Simulation summary

Task: estimate the r²SCAN result for gold substituting for nickel in rhombohedral Ni3C (1/24 substitution).
Answer: density of states within about 0.4 eV of the Fermi level 0.538 states/eV per atom